With DFT-PBE, we obtain for Ta₂Co₄AlAg in Cmmm a magnetic moment of 0.13 μB per atom. Calculations on the (001) surface of rutile VO2 in P42/mnm (7.0 Å film) with revPBE yield a density of states within about 0.2 eV of the Fermi level of 0.436 states/eV per atom, a spin polarisation near the Fermi level of 94.59 % and a largest spin moment on one atom of 0.928 μB. Calculations on the (100) surface of β-Ga2O3 in C2/m (17.9 Å film) with DFT-PBE yield an ionization energy of 7.02 eV. With DFT-PBEsol, we obtain for a thin (100)-oriented layer of alumina (~12 Å thick, outermost Al replaced by Ga) an electron affinity of 3.68 eV. With optB86b-vdW, we obtain for K2TaNbO6 in P4/mmm (remark: doubtful: it includes the strain energy of another functional's geometry) a formation energy of -2.85 eV per atom. Calculations on a (111)-oriented surface of fluorite-type PtSn₂ in Fm3̄m (t_film = 14.9 Å) with DFT-PBE yield a density of states within about 0.2 eV of the Fermi level of 0.455 states/eV per atom. With MACE-MPA-0 (machine-learned potential), we obtain for a (001)-oriented surface of rock-salt rubidium chloride in Fm3̄m (t_film = 6.7 Å) a surface energy of 0.13 J/m². With DFT-PBEsol, we obtain for a (111)-oriented surface of β-magnesium silicide (t_film = 7.3 Å) an ionization energy of 3.45 eV. With DFT (LDA), we obtain for a (110)-oriented surface of HfTi₂ in C2/m (t_film = 8.6 Å) a surface energy of 2.22 J/m². With DFT-PBE, we obtain for a W dopant on a Ta site (WTa) (site 2 of 2) in NiTiTa₂O₈ in Imm2 (1 out of 6) a net spin moment of the cell of 5 μB and a largest spin moment on one atom of 1.435 μB. With PBE+D3(BJ), we obtain for a nanosheet of ordered SnS₁.₅Se₀.₅ in Cm (1 layer thick) (remark: doubtful) an electron affinity of 5.14 eV. Calculations on a Cl dopant on an O site (ClO) in anti-Ruddlesden-Popper Ca₄P₂O (1 out of 5) with DFT-PBE yield a lattice constant a of 4.609 Å, a lattice constant c of 15.10 Å, a mean distance from the doped site to its 4 nearest neighbours of 2.537 Å and a change in volume per atom of 4.753 %.